crystal	symmetry	system	theory	DOS within ~0.2 eV of E_F [states/eV per atom]	spin polarization near the Fermi level [%]	largest local spin magnetic moment μ_spin [μ_B]	experimental value
SrRuO3	I4/mcm	+1.5% biaxial strain in the (001) plane	PW91	0.582	-20.91	0.995	unstrained SrRuO3 (perovskite, Pnma): ordered moment 1.4 μB (for Ru, neutron diffraction)